First-principles data

1. Mn₃CoAl₄ in P4/mmm: DFT (r2SCAN) ΔEf -0.38 eV atom⁻¹
2. Co₇In in Fm3̄m: rSCAN (remark: doubtful: it includes the strain energy of another functional's geometry) ΔEf 0.16 eV atom⁻¹
3. AgPtCuAl₅ in P4mm: DFT-LDA (remark: doubtful: it includes the strain energy of another functional's geometry) ΔEf -0.29 eV atom⁻¹
4. IrNi2Ge4 in R-3m: DFT (r2SCAN) ΔEf -0.22 eV atom⁻¹
5. RuF2I2 in Cmmm: DFT (r2SCAN) (remark: doubtful: it includes the strain energy of another functional's geometry) ΔEf -1.16 eV atom⁻¹
6. HI₃ in P2₁/m: rev-vdW-DF2 ΔEf -0.23 eV atom⁻¹
7. WVSSe3 in P3m1: RPA@PBEsol (remark: doubtful: it includes the strain energy of another functional's geometry) ΔEf -0.64 eV atom⁻¹
8. TiSnPtS6 in R3: DFT-LDA (remark: doubtful: it includes the strain energy of another functional's geometry) ΔEf -0.83 eV atom⁻¹
9. V₆Pt₇ in R3̄m: DFT (r2SCAN) (remark: doubtful) ΔEf -0.30 eV atom⁻¹
10. Co₃Pd in P6̄m2, FM state: DFT (r2SCAN) (remark: doubtful: it includes the strain energy of another functional's geometry) ΔEf 0.06 eV atom⁻¹
11. W2Ir3Zn in P4/mmm: MACE-MPA-0 (machine-learned potential) ΔEf -0.31 eV atom⁻¹
12. MgAu₂SiS₂TeSe in Cc: WC (remark: doubtful: it includes the strain energy of another functional's geometry) ΔEf -0.21 eV atom⁻¹
13. MoCrGaC in P3̄m1: DFT (r2SCAN) ΔEf -0.07 eV atom⁻¹
14. TiFeGe in P6₃/mmc: DFT (r2SCAN) ΔEf -0.27 eV atom⁻¹
15. Zr₂PtS₆ in P3̄m1: RPA@r2SCAN ΔEf -1.37 eV atom⁻¹
16. Ni₅CuAl₄ in P4/mmm: DFT (PBEsol) ΔEf -0.55 eV atom⁻¹
17. OsS2Br12 in C2/m: rVV10 ΔEf -0.38 eV atom⁻¹
18. Ag₁₂In₃Sn in P4/mmm: PET-OMat-S (machine-learned potential) ΔEf -0.04 eV atom⁻¹
19. Sc₂SnTeSe₄ in P1: DFT (r2SCAN) ΔEf -1.07 eV atom⁻¹
20. SbTeSe₄ in C2/c: PET-MAD-S 1.6 (machine-learned potential) (remark: doubtful: it includes the strain energy of another functional's geometry) ΔEf -0.11 eV atom⁻¹
21. Cs₂GeBr₃Cl₂I in Cm: hybrid DFT (HSE06) (remark: doubtful: it includes the strain energy of another functional's geometry) ΔEf -1.28 eV atom⁻¹
22. Zr₃TaIn₂C₂ in P3m1: vdW-DF3-opt1 ΔEf -0.71 eV atom⁻¹
23. Ca₆Mg₂N in Fm3̄m: BEEF-vdW ΔEf -0.31 eV atom⁻¹
24. Hf₂CN in C2/m: rMS-RPBEl (remark: doubtful: it includes the strain energy of another functional's geometry) ΔEf -1.38 eV atom⁻¹
25. Mg2IrCuO6 in R3: DFT (r2SCAN) ΔEf -1.61 eV atom⁻¹
26. WAsS5 in C2/c: MACE-MPA-0 (machine-learned potential) ΔEf -0.07 eV atom⁻¹
27. CuTa₄W₅ in P4/mmm: PET-OMAD-S (machine-learned potential) ΔEf 0.08 eV atom⁻¹
28. CaPdRuGe₂ in I4̄m2: OFR2 (remark: doubtful: it includes the strain energy of another functional's geometry) ΔEf -0.63 eV atom⁻¹
29. Pd5Ag2Bi in I4/mmm: SCAN+rVV10 (remark: doubtful: it includes the strain energy of another functional's geometry) ΔEf -0.13 eV atom⁻¹
30. Cs₂PtF₅ in P4/mmm: PET-MAD-S 1.6 (machine-learned potential) ΔEf -2.35 eV atom⁻¹
31. Zn₄HgO₅ in C2/m: SevenNet-0 (machine-learned potential) ΔEf -1.06 eV atom⁻¹
32. Al₂B₃N₃As₂ in R3m: vdW-DF2 ΔEf -0.22 eV atom⁻¹